Compound; Space group; Case; Method; Remark; Result
Cu3AsSeS3; Amm2; -; DFT (LDA); doubtful: it includes the strain energy of another functional's geometry; formation enthalpy -0.26 eV atom⁻¹
ordered Sn0.375Ge0.25Si0.375; P3m1; at 1 GPa; GFN1-xTB (tight binding); -; volume 25.9 Å³ per atom
NbNiSi3; Cmmm; under uniaxial strain of +0.8% in the [001] direction; DFT-r2SCAN; -; "distance from Nb to its farthest first-shell neighbor 3.350 Å; average Poisson strain -0.190 %"
Sn3SeTe2; P-3m1; on the lattice of Ge3SeTe2; r²SCAN+rVV10; doubtful: differences from other cells or methods may come from unequal k-meshes, smearings or other settings; "Voigt–Reuss–Hill shear modulus 33.79 GPa; isotropic Young's modulus in the Voigt–Reuss–Hill (VRH) scheme 90.12 GPa"
ScNi2Si3; I4/mmm; -; PBEsol+DMFT; -; "maximum long-time d-shell magnetic moment in the paramagnetic phase 0.084 μ_B; max. d-shell μ_inst 0.986 μ_B; quasiparticle mass renormalization 1.100"
rock-salt ZnS; Fm-3m; -; DFT-r2SCAN; -; energy difference ΔE with respect to the P63mc phase 313.6 meV per atom
Ag2CuPS4; Fmm2; -; DFT-r2SCAN; -; relative energy E_rel (reference: I-4 ordering) 38.94 meV per atom
Cs4TiVF10; C2/m; -; DFT-r2SCAN; doubtful: it includes the strain energy of another functional's geometry; formation enthalpy -3.29 eV atom⁻¹
B3Al4As6P; Imm2; -; DFT-r2SCAN; -; effective mass of electrons 0.35 m_0
ordered Hf0.5Zr0.5GeO4; C2/m; -; DFT-PBEsol; -; formation enthalpy -2.60 eV atom⁻¹
Ti2Fe3Co2; Cm; -; DFT-r2SCAN; doubtful; calculated bandgap 0.00 eV
Hf4NbC4; I4/m; biaxially strained by -3% in the (001) plane; PET-MAD-S 1.6 (machine-learned potential); -; "strain energy 38.35 meV per atom; mean biaxial stress (tension positive) -16.39 GPa"
ordered Ta0.25Nb0.75N; C2/c; -; rev-vdW-DF2; doubtful: it includes the strain energy of another functional's geometry; relative energy E_rel (reference: Pmm2 ordering) -1.738 meV per atom
Cr2HgN; Pmmn; constrained to the Cr2AuN lattice; DFT-PBEsol; doubtful; "average nearest-neighbor distance ⟨dNN⟩ 2.066 Å; ⟨d⟩ from the Hg site to its 12 NNs 2.814 Å"
La2GaTe; R-3m; -; N12; -; volume 31.4 Å³ per atom
Rh2Au; P-3m1; -; DFT-r2SCAN; -; "N(E) within ~0.2 eV of EF 1.266 states/eV per atom; mean carrier speed at the Fermi energy 3.723 10⁵ m/s"